Simulation summary

HSE06 predicts that cubic Ba₃InO (Pm3̄m) has a DOS near EF (about ±0.4 eV) of 0.695 states/eV per atom.
r2SCAN+rVV10 predicts that a P-on-N substitution (site 2 of 3) in hexagonal Nb₆CN₅ (P6̄m2) (1 in 20) has a DOS near EF (about ±0.4 eV) of 0.284 states/eV per atom.